{"compound": "NbMo3Se8", "space_group": "Pmm2, #25", "system": "biaxially strained by -0.75% in the (001) plane", "method": "PBE+D3(BJ)", "remark": "doubtful", "density of states within about 0.4 eV of the Fermi level [states/eV per atom]": 0.277}
{"compound": "MgCu2CoO4", "space_group": "Pm, #6", "method": "optB88-vdW", "density of states within about 0.4 eV of the Fermi level [states/eV per atom]": 0.768, "largest spin moment on one atom [μB]": 2.348}
{"compound": "Pt3Ni5Ge3Si5", "space_group": "Pm", "system": "+0.5% biaxial strain in the (001) plane", "method": "PBEsol", "density of states within about 0.4 eV of the Fermi level [states/eV per atom]": 0.301, "energy relative to the unstrained cell [meV/atom]": 0.499, "mean in-plane stress, positive in tension [GPa]": 1.276}
{"compound": "Ti2Te3", "space_group": "P-31c, #163", "system": "+1.6% [0001] uniaxial strain, lateral dimensions fixed", "method": "PBEsol", "density of states within about 0.4 eV of the Fermi level [states/eV per atom]": 0.742, "energy relative to the unstrained cell [meV/atom]": 1.275, "uniaxial stress, positive in tension [GPa]": 1.515}
{"compound": "ordered Mg0.5Zn0.5", "space_group": "P6_3/mmc, #194", "system": "biaxially strained by -2% in the (0001) plane", "method": "PBEsol", "density of states within about 0.4 eV of the Fermi level [states/eV per atom]": 0.314, "mean in-plane stress, positive in tension [GPa]": -2.515}
{"compound": "W2HfSnTe8", "space_group": "C2/m, #12", "method": "PBE", "density of states within about 0.4 eV of the Fermi level [states/eV per atom]": 0.534}
{"compound": "Ru5Si3", "space_group": "Pbam, #55", "method": "LDA (VWN)", "density of states within about 0.4 eV of the Fermi level [states/eV per atom]": 0.710}
{"compound": "BiGaSe2Te", "space_group": "P3m1, #156", "method": "r2SCAN+D3(BJ)", "density of states within about 0.4 eV of the Fermi level [states/eV per atom]": 0.195}
{"compound": "Au4Cu5Sn3", "space_group": "P3m1, #156", "method": "r2SCAN", "density of states within about 0.4 eV of the Fermi level [states/eV per atom]": 0.240}
{"compound": "TiVCo2Si2", "space_group": "Pmn2_1, #31", "system": "biaxially strained by +0.75% in the (001) plane", "method": "PBE", "density of states within about 0.4 eV of the Fermi level [states/eV per atom]": 0.814, "energy relative to the unstrained cell [meV/atom]": 1.487, "mean in-plane stress, positive in tension [GPa]": 2.468}
{"compound": "Fe2GeC4", "space_group": "Fd-3m, #227", "system": "fixed Fe2GeO4 cell", "method": "optB88-vdW", "density of states within about 0.4 eV of the Fermi level [states/eV per atom]": 0.631, "spin polarisation near the Fermi level [%]": -8.46, "largest spin moment on one atom [μB]": 1.544}
{"compound": "Ge7C", "space_group": "C2/m, #12", "system": "biaxially strained by +0.75% in the (001) plane", "method": "LDA", "density of states within about 0.4 eV of the Fermi level [states/eV per atom]": 0.098, "energy relative to the unstrained cell [meV/atom]": 1.353, "mean in-plane stress, positive in tension [GPa]": 1.371}
{"compound": "TaNb4VN6", "space_group": "P4/mmm, #123", "system": "under 10 GPa", "method": "PBEsol", "density of states within about 0.4 eV of the Fermi level [states/eV per atom]": 0.501, "spin polarisation near the Fermi level [%]": 4.47, "largest spin moment on one atom [μB]": 0.615}
{"compound": "TiHf2NbO8", "space_group": "Cmmm, #65", "method": "WC", "remark": "doubtful", "density of states within about 0.4 eV of the Fermi level [states/eV per atom]": 0.310, "spin polarisation near the Fermi level [%]": 53.17}
{"compound": "Co7Ge4", "space_group": "P-6m2, #187", "system": "biaxially strained by +1.5% in the (0001) plane", "method": "LDA", "density of states within about 0.4 eV of the Fermi level [states/eV per atom]": 1.151, "spin polarisation near the Fermi level [%]": -25.73, "largest spin moment on one atom [μB]": 0.884, "energy relative to the unstrained cell [meV/atom]": 7.098, "mean in-plane stress, positive in tension [GPa]": 6.529}
{"compound": "Mo4GaSe8", "space_group": "F-43m, #216", "system": "biaxially strained by +2.4% in the (110) plane", "method": "PBEsol", "remark": "doubtful", "density of states within about 0.4 eV of the Fermi level [states/eV per atom]": 0.339, "spin polarisation near the Fermi level [%]": -19.52}